Within r²SCAN, Al3Ag7La2 (space group P2/m, monoclinic) is found to have an elastic tensor component C44 of 35.6 GPa, an elastic tensor component C55 of 35.5 GPa, an elastic tensor component C66 of 40.2 GPa, an elastic tensor component C15 of 1.8 GPa, an elastic tensor component C25 of -3.3 GPa and an elastic tensor component C35 of 2.6 GPa.
Within r2SCAN+rVV10, C6H5FN2O2 (space group P2_1/c, monoclinic) is found to have a m_h* at 22° from [101] of 1.5 m0, a m_h* at 9° from [10−1] of 22 m0 and a hole effective mass along b of 45 m0.
Within r²SCAN, Pd2PtGa (space group P4/mmm) is found to have a magnitude of e²qQ/h at the Ga site of 3.00 MHz and a highest nuclear quadrupole resonance frequency of gallium of 1.50 MHz.
NbLi3O4 (space group I4/mmm, tetragonal) was studied in r²SCAN, where its electron DOS mass m_de equals 1.4 m0, its effective DOS N_c (T = 300 K) equals 4.3e+19 per cm³, its energy distance from the lowest conduction band to the next equals 2.12 eV, its hole effective mass m_p* equals 2.0 m0, its density of states effective mass of holes equals 7.2 m0 and its effective DOS N_v (T = 300 K) equals 4.8e+20 per cm³.
GaRu2La6 (space group C2/m, monoclinic) was studied in r²SCAN, where its average Bader volume per La atom equals 26.9 Å^3, its average Bader volume per Ru atom equals 26.6 Å^3 and its average Bader volume per Ga atom equals 39.3 Å^3.
Rh2WV5 (space group Amm2, orthorhombic) was studied in r²SCAN, where its N(E_F) with SOC equals 0.93 per eV per atom and its cohesive energy with SOC equals 5.41 eV atom⁻¹.
Within r2SCAN+U, Mn4MgO8 (space group Imm2, orthorhombic) is found to have a conduction-band effective mass of 0.94 m0.
Within r2SCAN shifted to the HSE06 gap, Ti2Ca5N6 (space group P-1, triclinic) is found to have a static index of refraction (electronic only) of 2.40, a clamped-ion dielectric permittivity ε(∞) of 5.74, an optical constant n at 589 nm of 2.55, a birefringence Δn at long wavelengths of 0.110, a birefringence Δn at 589 nm of 0.130 and a reciprocal dispersive power of 12.